Within PET-OMat-S (machine-learned potential), Cd3PAs (Cmme) is found to have a cell volume per atom of 25.9 Å³/atom.
Within PBE, Ge₆O₈Si (P6₃mc, No. 186) (remark: doubtful) is found to have an orientationally averaged effective hole mass (harmonic average) of 3.420 m_0.
MoN₂W (P3m1, No. 156) was studied in PET-MAD-S 1.6 (machine-learned potential), where its E_form equals -0.21 eV per atom.
Within PBEsol, NiPtScSi₂ (I4mm, No. 107) is found to have a cell volume per atom of 15.0 Å³/atom.
HfO₄Ti (Pmmm, No. 47) (ε_[010] = +0.75%, uniaxial) was studied in PBE0, where its computed direct band gap equals 4.188 eV.
Within PBE, B2 CeMg (Pm-3m) is found to have a ν_H of 0.234.
Within PBE, CuPtSn₂ (Pnnm, No. 58) is found to have a lattice parameter a of 5.301 Å, a b-axis lattice constant of 7.109 Å, a lattice constant c of 4.252 Å, a mass per unit volume of 10.28 g/cc, a mean nearest-neighbour distance of 2.683 Å and a d_min(Pt–first shell) of 2.651 Å.
A two-dimensional crystal of MoSe₂ (at the lattice parameters of MoS₂) was studied in HSE06, where its computed direct band gap equals 2.627 eV.
paraelectric LiNbO3 (R-3c) was studied in PBEsol, where its orientationally averaged effective hole mass (harmonic average) equals 1.763 m_0.
InLiTe (Pnma, No. 62) (at the lattice parameters of NaLiTe) was studied in LDA, where its mean density of states in a window of roughly ±0.4 eV centred on E_F equals 0.121 states/eV per atom.
AlAs₄Ga₂Y (Pm, No. 6) was studied in HSE06@PBE, where its computed direct band gap equals 1.472 eV.
Within PET-OMAD-S+D3(BJ) (machine-learned potential), In₂SSe (R3m, No. 160) (remark: without LO-TO splitting) is found to have a maximum zone-center phonon frequency (no LO-TO splitting) of 269 1/cm.
C₇Si₆Sn (I4̄m2, No. 119) was studied in PET-OMat-S (machine-learned potential), where its Hill-averaged shear modulus G_H equals 159.4 GPa, its modulus of elasticity (Hill average) equals 374.4 GPa, its C11 equals 439.4 GPa, its C12 equals 21.16 GPa, its C13 equals 115.1 GPa and its C33 equals 343.6 GPa.
Within rigid-ion Morse (force field), BaO₆SrTi₂ (P4/mmm, No. 123) (ε_[001] = +3%, uniaxial) is found to have a strain-induced change in total energy of 4.676 meV/atom and a σ_uniaxial (tensile > 0) of 3.922 GPa.
FeMg₃O₈Si₂ (Pmc2₁, No. 26) (ε_[010] = +2.25%, uniaxial) was studied in SCAN, where its net magnetization equals 0.29 Bohr magnetons per atom.
Within PBEsol, C₂GeSi₃ (P6₃mc, No. 186) is found to have a mean density of states in a window of roughly ±0.4 eV centred on E_F of 0.265 states/eV per atom.
Ni6MnO8 (R-3m) was studied in PBE, where its max. atomic spin moment m_s equals 2.762 μ_B.
BaNi₂P₂ (I4/mmm, No. 139) ((001) biaxial strain, ε = +2%) was studied in r2SCAN, where its mean density of states in a window of roughly ±0.2 eV centred on E_F equals 0.674 states/eV per atom.
AlIn₃N₄ (P3m1, No. 156) was studied in PBE+D3, where its cell volume per atom equals 14.4 Å³/atom.
Within LDA, In3P2As (P3m1) (P3m1 order with 33% unlike pairs) is found to have an E_form of -0.20 eV per atom.
Within HSE06@PBE, AlBN₂ (R3m, No. 160) (+1% axial strain along [0001] at fixed cross-section) is found to have a computed direct band gap of 5.329 eV.
As measured, unstrained O2Si (α-quartz, P3121) has an electronic permittivity of 2.4. Within PBE, alpha-quartz O₂Si (P3₂21, No. 154) (under biaxial strain of +1.6% in the (0001) plane, other dimensions fixed) is found to have a min. optical phonon freq. at Γ (imag. as negative) of 98.95 1/cm and an orientationally averaged electronic relative permittivity ε_r,∞ of 2.380.
InAl2BAs4 (R3m) was studied in LDA, where its E_form equals -0.08 eV per atom.
Within PBE+D3(BJ), MoReS₄ (Pm, No. 6) ((001) biaxial strain, ε = +1%) is found to have a maximum first-shell bond length around molybdenum of 2.449 Å and an ε_⊥ (normal to the (001) plane) of -0.789 %.